[r²SCAN-D4//ωB97X-D3(BJ)] gas-phase dissociation TaCl3(OiPr) → TaCl2(OiPr) + Cl (remark: not checked against measurements): bond dissociation energy at 0 K = 4.43 eV